At the B3LYP-D4/C-PCM with no outer waters level, [SnCl(OH)4(H2O)]⁻(aq) (geometry: octahedral, multiplicity: 1) shows an interatomic distance between bonded tin and chlorine atoms of 2.492 angstrom, a shortest Sn–OH bond length of 2.045 angstrom, a longest Sn–OH bond length of 2.054 angstrom and a tin–water bond length of 2.389 angstrom.